When Te4 Ti3 (space group #12) ((001) plane strained biaxially by +1%, remaining dimensions unchanged) is calculated with PET-OMat-S (machine-learned potential), the energy relative to the unstrained structure is 1.674 meV atom⁻¹ and the average in-plane stress (tensile positive) is 1.063 GPa.
We ran PET-OMat-S (machine-learned potential) on Pd7 Se2 (space group #14) ((010) plane strained biaxially by -3.6%) and found that its energy relative to the unstrained structure is 16.37 meV atom⁻¹ and its average in-plane stress (tensile positive) is -4.553 GPa.
We ran MACE-MPA-0 (machine-learned potential) on Ba2 O9 Sr1 Ti3 (space group #123) ([001] axis strained by +1%, remaining dimensions unchanged) and found that its energy relative to the unstrained structure is 1.134 meV atom⁻¹ and its uniaxial normal stress (compression negative) is 2.782 GPa.
We ran SevenNet-0 (machine-learned potential) on rutile SnO2 ([001] axis strained by +3%, remaining dimensions unchanged) and found that its energy relative to the unstrained structure is 11.42 meV atom⁻¹ and its uniaxial normal stress (compression negative) is 9.430 GPa.
We ran PET-OMat-S (machine-learned potential) on a sheet of AsP (-0.75% biaxial strain in its plane) and found that its energy relative to the unstrained structure is 0.951 meV atom⁻¹ and its mean normal membrane stress (tension positive) is -0.501 N/m.
When cubic BaZrO3 ((001) plane strained biaxially by -2.25%) is calculated with GGA-PBEsol, the energy relative to the unstrained structure is 18.36 meV atom⁻¹ and the average in-plane stress (tensile positive) is -9.159 GPa.
When ordered Zr0.25Ti0.75O2 (space group #65) (strained +4.5% in shear between [100] and [010]) is calculated with rigid-ion Morse (force field), the energy relative to the unstrained structure is 5.556 meV atom⁻¹ and the shear stress σs is 3.581 GPa.
When forsterite (Mg2SiO4) ([100] axis strained by -4.5%, remaining dimensions unchanged) is calculated with PET-OMat-S (machine-learned potential), the energy relative to the unstrained structure is 13.52 meV atom⁻¹ and the uniaxial normal stress (compression negative) is -9.360 GPa.
We ran GGA-PBE on Mo1 P1 (space group #194) (-1.5% uniaxial deformation along [1-100]) and found that its energy relative to the unstrained structure is 2.730 meV atom⁻¹ and its uniaxial normal stress (compression negative) is -4.081 GPa.
We ran MACE-MPA-0 (machine-learned potential) on Gd2 O2 Se1 (space group #164) (-3.6% uniaxial deformation along [0001]) and found that its energy relative to the unstrained structure is 10.33 meV atom⁻¹ and its uniaxial normal stress (compression negative) is -4.962 GPa.
When Al1 H4 Tl1 (space group #140) ((001) plane strained biaxially by +3%) is calculated with PW91, the energy relative to the unstrained structure is 3.226 meV atom⁻¹ and the average in-plane stress (tensile positive) is 1.637 GPa.
We ran PET-OMAD-S (machine-learned potential) on Mo1 Re1 S2 Te2 (space group #44) ((001) plane strained biaxially by +2.4%) and found that its energy relative to the unstrained structure is 6.201 meV atom⁻¹ and its average in-plane stress (tensile positive) is 1.694 GPa.
We ran PBE+D3 on Al2 As1 B2 N2 P1 (space group #187) (strained +3.6% in shear between [11-20] and [0001]) and found that its energy relative to the unstrained structure is 0.428 meV atom⁻¹ and its shear stress σs is 0.247 GPa.
When As2 Cr2 Sr1 (space group #139) (+3.6% uniaxial deformation along [001]) is calculated with PET-OMat-S (machine-learned potential) (remark: doubtful: it relaxed to a cell whose proportions differ from the given one's by over 8%), the energy relative to the unstrained structure is 4.217 meV atom⁻¹ and the uniaxial normal stress (compression negative) is 1.927 GPa.
When C1 S1 Zr1 (space group #12) ((001) plane strained biaxially by +2%) is calculated with PET-OMat-S (machine-learned potential), the energy relative to the unstrained structure is 8.038 meV atom⁻¹ and the average in-plane stress (tensile positive) is 4.042 GPa.
When ScPb2SbO6 (space group Fm-3m) (-0.5% biaxial strain in the (111) plane) is calculated with SevenNet-l3i5 (machine-learned potential) (remark: doubtful: the cells may differ in a second way, such as a distortion that only some of them made, so their differences needn't come from the stated change), the energy relative to the unstrained structure is 0.191 meV atom⁻¹ and the average in-plane stress (tensile positive) is -1.080 GPa.
When matlockite-type SrFBr (space group #129) (-3% uniaxial deformation along [110]) is calculated with GGA-PBE, the energy relative to the unstrained structure is 3.082 meV atom⁻¹ and the uniaxial normal stress (compression negative) is -1.431 GPa.
We ran PET-MAD-S 1.6+D3(BJ) (machine-learned potential) on Pb2HfTiO6 (space group Pmm2) (+2.4% biaxial strain in the (001) plane) and found that its energy relative to the unstrained structure is 11.98 meV atom⁻¹ and its average in-plane stress (tensile positive) is 5.908 GPa.
When Fe1 Te2 Zr6 (space group #189) ((0001) plane strained biaxially by +1.5%) is calculated with PET-OMat-S (machine-learned potential), the energy relative to the unstrained structure is 4.482 meV atom⁻¹ and the average in-plane stress (tensile positive) is 2.450 GPa.
When In1 N1 Pr3 (space group #221) ((001) plane strained biaxially by -1.6%) is calculated with PET-OMat-S (machine-learned potential), the energy relative to the unstrained structure is 6.985 meV atom⁻¹ and the average in-plane stress (tensile positive) is -2.743 GPa.
When Co8 Mo3 Ti1 (space group #115) ((001) plane strained biaxially by +2%) is calculated with GGA-PBEsol (remark: doubtful), the energy relative to the unstrained structure is 11.28 meV atom⁻¹.
When Au1 Sb1 Sn8 (space group #21) ((001) plane strained biaxially by -0.8%) is calculated with GGA-PBE, the energy relative to the unstrained structure is 0.586 meV atom⁻¹ and the average in-plane stress (tensile positive) is -0.348 GPa.
We ran PBEsol+D3 on orthorhombic ZnSiN2 (space group #33) ((001) plane strained biaxially by -0.5%) and found that its energy relative to the unstrained structure is 0.773 meV atom⁻¹ and its average in-plane stress (tensile positive) is -2.454 GPa.
We ran GGA-PBE on Ge2 Pb1 Si1 (space group #160) ((11-20) plane strained biaxially by -3%, remaining dimensions unchanged) and found that its energy relative to the unstrained structure is 19.62 meV atom⁻¹ and its average in-plane stress (tensile positive) is -4.032 GPa.
When ordered W0.5Mo0.5S2 (space group #187) (+0.5% uniaxial deformation along [0001]) is calculated with rev-vdW-DF2, the energy relative to the unstrained structure is 0.000 meV atom⁻¹ and the uniaxial normal stress (compression negative) is 0.248 GPa.
When Ga1 Mo4 Te8 (space group #216) ((001) plane strained biaxially by -1%) is calculated with PET-OMat-S (machine-learned potential), the energy relative to the unstrained structure is 2.058 meV atom⁻¹ and the average in-plane stress (tensile positive) is -1.347 GPa.
When Ag7 In3 (space group #156) (+1.6% uniaxial deformation along [0001]) is calculated with GGA-PBE (remark: doubtful: the k-mesh, or the interpolation on it, may be too coarse), the energy relative to the unstrained structure is 0.905 meV atom⁻¹ and the uniaxial normal stress (compression negative) is 0.766 GPa.
We ran LDA on In3Ga2Sb5 (space group R3m) (+1.5% biaxial strain in the (0001) plane) and found that its energy relative to the unstrained structure is 4.389 meV atom⁻¹ and its average in-plane stress (tensile positive) is 1.426 GPa.
We ran MACE-MPA-0+D3(BJ) (machine-learned potential) on Al6 As3 P1 Sb2 (space group #25) (-2.4% uniaxial deformation along [010]) and found that its energy relative to the unstrained structure is 3.621 meV atom⁻¹ and its uniaxial normal stress (compression negative) is -1.997 GPa.
We ran vdW-DF-cx on Cd1 Mg1 S1 Se1 (space group #156) ((10-10) plane strained biaxially by +2.4%) and found that its energy relative to the unstrained structure is 6.300 meV atom⁻¹ and its average in-plane stress (tensile positive) is 1.627 GPa.
When Zr2N (space group P42/mnm) (+3.6% uniaxial strain along [001]) is calculated with PET-OMAD-S (machine-learned potential), the energy relative to the unstrained structure is 16.01 meV atom⁻¹ and the uniaxial normal stress (compression negative) is 8.787 GPa.
When Ge1 O4 Zr1 (space group #31) ((100) plane strained biaxially by +3%) is calculated with PET-OMAD-S (machine-learned potential), the energy relative to the unstrained structure is 19.97 meV atom⁻¹ and the average in-plane stress (tensile positive) is 9.219 GPa.